First-principles data

detailed balance with unit sticking on r²SCAN+rVV10//rev-vdW-DF2 run on CH3 adsorbed on C54-TiSi2(111) with Si termination (remark: the same calculation in rev-vdW-DF2 missed its lab check on binding energies) finished: log10 of the desorption rate constant in s⁻¹ (200 °C) = -4.5, log10 of the desorption rate constant in s⁻¹ (300 °C) = -0.9, log10 of the desorption rate constant in s⁻¹ (400 °C) = 1.6
detailed balance with unit sticking on rev-vdW-DF2 run on CH3CH(CH3)CH2CH(CH3)CH3 adsorbed on Ru(10-15) (remark: this method missed its lab check on binding energies) finished: log10 of the desorption rate constant in s⁻¹ (200 °C) = 5.6, log10 of the desorption rate constant in s⁻¹ (300 °C) = 7.6, log10 of the desorption rate constant in s⁻¹ (400 °C) = 9.0
detailed balance with unit sticking on r²SCAN+rVV10//rev-vdW-DF2 run on Si-terminated hexagonal MoSi2(10-11) with adsorbed MoO2Br2 (remark: the same calculation in rev-vdW-DF2 missed its lab check on binding energies) finished: log10 of the desorption rate constant in s⁻¹ (200 °C) = -22.2, log10 of the desorption rate constant in s⁻¹ (300 °C) = -15.1, log10 of the desorption rate constant in s⁻¹ (400 °C) = -10.2
detailed balance with unit sticking on optB88-vdW//rev-vdW-DF2 run on CH2CO adsorbed on W(110) (remark: the same calculation in rev-vdW-DF2 missed its lab check on binding energies) finished: log10 of the desorption rate constant in s⁻¹ (200 °C) = -12.5, log10 of the desorption rate constant in s⁻¹ (300 °C) = -7.2, log10 of the desorption rate constant in s⁻¹ (400 °C) = -3.5
detailed balance with unit sticking on rev-vdW-DF2 run on Si(CH3)3(N(CH3)2)/Mo(110) (remark: this method missed its lab check on binding energies) finished: log10 of the desorption rate constant in s⁻¹ (200 °C) = 6.9, log10 of the desorption rate constant in s⁻¹ (300 °C) = 8.9, log10 of the desorption rate constant in s⁻¹ (400 °C) = 10.2
detailed balance with unit sticking on optB88-vdW//rev-vdW-DF2 run on BH2Cl(ads) on Rh(211) (remark: the same calculation in rev-vdW-DF2 missed its lab check on binding energies) finished: log10 of the desorption rate constant in s⁻¹ (200 °C) = -7.8, log10 of the desorption rate constant in s⁻¹ (300 °C) = -3.5, log10 of the desorption rate constant in s⁻¹ (400 °C) = -0.5
detailed balance with unit sticking on r²SCAN+rVV10//rev-vdW-DF2 run on AlH2I on Al/Ni-terminated NiAl(110) (remark: the same calculation in rev-vdW-DF2 missed its lab check on binding energies) finished: log10 of the desorption rate constant in s⁻¹ (200 °C) = -8.3, log10 of the desorption rate constant in s⁻¹ (300 °C) = -3.8, log10 of the desorption rate constant in s⁻¹ (400 °C) = -0.8